First-principles data

formula; space group; method; electronic DOS in a window of about ±0.2 eV centered on the Fermi energy [states/eV per atom]; average Fermi velocity [10⁵ m/s]; Hill shear modulus [GPa]; aggregate Young's modulus Y (VRH) [GPa]; single-crystal elastic constant C11 [GPa]; single-crystal elastic constant C12 [GPa]
HfIr3; Pm-3m; DFT-LDA; 0.672; 5.226; 175.5; 446.5; 476.8; 250.6